First-principles data

| Formula | Symmetry | Method | Remark | Result |
|---|---|---|---|---|
| orthorhombic Cu4La3 | #71 | r2SCAN | the magnetic order is undecided | largest atomic magnetic moment 0.11 Bohr magnetons; saturation magnetization 0.04 T; absolute DOS spin polarization at E_F 13 % |
| Ga14AlVO24 | P1 | r2SCAN | the magnetic order is undecided | largest atomic magnetic moment 1.50 Bohr magnetons; saturation magnetization 0.06 T; energy of the lowest non-ferromagnetic order relative to the ferromagnetic state 0.0 meV per magnetic atom |
| Co4MnS8 | C2/m | r2SCAN | - | largest atomic magnetic moment 3.46 Bohr magnetons; saturation magnetization 0.19 T; absolute DOS spin polarization at E_F 26 %; energy of the lowest non-ferromagnetic order relative to the ferromagnetic state 17 meV per magnetic atom |
| CuAl2-type FeZr2 | - | r2SCAN | - | largest atomic magnetic moment 2.26 Bohr magnetons; saturation magnetization 0.32 T; absolute DOS spin polarization at E_F 29 %; energy of the lowest non-ferromagnetic order relative to the ferromagnetic state 21.3 meV per magnetic atom |
| tetragonal CrNb2B2 | #127 | r2SCAN | the magnetic order is undecided | largest atomic magnetic moment 0.34 Bohr magnetons; saturation magnetization 0.03 T; absolute DOS spin polarization at E_F 35 %; energy of the lowest non-ferromagnetic order relative to the ferromagnetic state 2 meV per magnetic atom |
| BaSr11Co6Si12O42 | P1 | r²SCAN+U | - | largest atomic magnetic moment 2.51 Bohr magnetons; saturation magnetization 0.00 T; energy of the lowest non-ferromagnetic order relative to the ferromagnetic state -3 meV per magnetic atom |
| trigonal WZnB4C16N16 | #164 | r²SCAN+rVV10 | the magnetic order is undecided | largest atomic magnetic moment 0.74 Bohr magnetons; saturation magnetization 0.04 T; energy of the lowest non-ferromagnetic order relative to the ferromagnetic state 0.0 meV per magnetic atom |
| triclinic Ba3BiMg8P8O32 | #2 | r²SCAN0 | the magnetic order is undecided | largest atomic magnetic moment 0.19 Bohr magnetons; saturation magnetization 0.02 T |